First-principles data

- MnNbO4 (space group Cmmm): GGA-PBEsol largest on-site spin moment 3.014 μB